DFT results

B3LYP-D4/C-PCM predicts that the first transition state in the aqueous cleavage of the Si-O bond of Si(OPO(OH)2)(OSiH3)2-OSiH3 (a cluster model of SiO2) by water (helped by H3PO4) (3 further explicit waters, etchant at 1 mol/L, associative path; at this point: Si-O forms) has a Si-O bond distance (bond to the leaving group) of 1.619 Å, a magnitude of the imaginary wavenumber of 80 cm^-1, a Si-O distance (forming bond) of 2.205 Å and an attack angle relative to the bond to the leaving group of 82 deg.

B3LYP-D4/C-PCM gives the first transition structure for H3O⁺-assisted scission of the Si-O bond of Si(OSiH3)(OH)F-OSiH3, a molecular model of SiO2, by HF in water (3 further explicit waters, etchant at 1 mol/L, its parts already together, associative path; at this point: Si-F forms and H transfer) a Si-O bond distance (bond to the leaving group) of 1.616 Å, a magnitude of the imaginary wavenumber of 198 cm^-1, a Si-F distance (forming bond) of 2.192 Å and an attack angle relative to the bond to the leaving group of 84 deg.

B3LYP-D4/C-PCM gives the second intermediate in the aqueous cleavage of the Si-O bond of SiF3-OB(OH)2 (a cluster model of borosilicate glass) by HF with H3O⁺ (3 further explicit waters, etchant at 1 mol/L, its parts already together, associative path; at this point: adduct) a Si-O bond distance (bond to the leaving group) of 1.949 Å.

B3LYP-D4/C-PCM gives the intermediate in the aqueous cleavage of the Si-O bond of Si(OSiH3)2(CH3)-OSiH3 (a cluster model of a low-k organosilicate) by water (helped by NH3) (3 further explicit waters, etchant at 1 mol/L, associative path; at this point: adduct) a Si-O bond distance (bond to the leaving group) of 1.821 Å.